* YLu15O24 [#5]: r2SCAN (remark: signs depend on the cell's orientation) e34 component of the piezoelectric stress tensor 0.00 C m⁻², e36 component of the piezoelectric stress tensor -0.01 C m⁻²
* CaSr2P2 [#36], evaluated at temperature T = 300 K: r2SCAN+rVV10 median mean free path of heat-carrying phonons 41 nm, thermal-conductivity-weighted median phonon group velocity 2.5 km s⁻¹, median relaxation time of heat-carrying phonons 13 ps